Q: What does HSE06 ΔSCF on r²SCAN+rVV10 geometries give for a surface Al atom (bonded to 3 O, and to N of the adsorbate; 0.3 Å above the adsorbate-free surface's top heavy atom) beside the adsorbed product of the step SiMe2(NMe2)2 → SiMe2(NMe2)* + NMe2* on clean α-Al2O3(0001) slab (adsorbed at a surface density of 0.73 × 10¹⁴ per cm²) (remark: its lab check passed, but had no case like this; its calibration, in a metal, may not carry over; the product may have lower forms)?
A: The Al 2p3/2 core ionization energy (relative to the vacuum level of the surface with no adsorbate, calibrated using one experimental peak) is 78.13 eV.